1. short-circuited metal-insulator-metal stack (metal: Pt(111), insulator: wurtzite AlN(0001)), 8 cation planes thick, fcc Pt strained to fit the film, abrupt single-domain model, with 1/3 N added for each outermost cation at its top interface, polarized away from the top interface: PBEsol on r2SCAN+rVV10 geometries (remark: the same calculation in HSE06 missed its lab check; an electrode reconstructed) electron barrier (interface that the polarization points away from) 2.14 eV, electron barrier (interface that the polarization points toward) 3.00 eV, hole barrier (interface that the polarization points away from) 2.11 eV, hole barrier (interface that the polarization points toward) 1.25 eV